DFT results

r2SCAN+rVV10 on rev-vdW-DF2 geometries gives an ordered monolayer of the carboxylic acid C3H6O2 (R-COOH → RCOO* + ½ H2, R = ethyl) on clean NiAl(110) surface (3.46 molecules per nm², 2 per cell) (remark: this kind of calculation missed its lab check; such changes were mostly too negative) a work function shift relative to the uncoated surface of -1.85 eV.